B1WC gives AgAlSiTe4 [I-4, no. 82] (+2.4% [001] uniaxial strain, lateral dimensions fixed) a calculated bandgap of 1.9 eV. HSE06 predicts that Pd4NiAgIn6 [I4/mmm, no. 139] has a heat of formation of -0.5 eV per atom. PBEsol gives ordered Mg0.25Hg0.5Zn0.25Se [R3m, no. 160] a mean atomic volume of 27 Å³ per atom. r2SCAN gives Cu3CoPt2Ni2 [Pmmm] a magnetic moment of 0.5 μB/atom.